DFT results

Calculations on La₃Bi₂Sb (Immm, No. 71) with HSE06 yield a calculated E_gap with SO coupling of 0.00 eV.
With r²SCAN, we obtain for Ca8IrIn2 (C2/m) a calculated E_gap with SO coupling of 0.00 eV.